When TaSbO4 [Pnna] is calculated with DFT (r2SCAN), the ΔHf is -2.4 eV/atom. We ran DFT (r2SCAN) on SrAlGe [P-6m2] and found that its ΔHf is -0.6 eV/atom. We ran optB86b-vdW on HfTeS [P3m1] and found that its ΔHf is -1.2 eV/atom. When ScHf5Si4 [Amm2] is calculated with DFT (r2SCAN), the ΔHf is -0.8 eV/atom.